Calculated properties

We ran HSE06+D3 on NbTaO₄Cl₂ (Pm, #6) and found that its theoretical smallest valence-to-conduction band separation at the same k-point is 3.33 eV, its ρ is 5.48 g/cm^3 and its energy relative to competing phases is 14 meV/atom.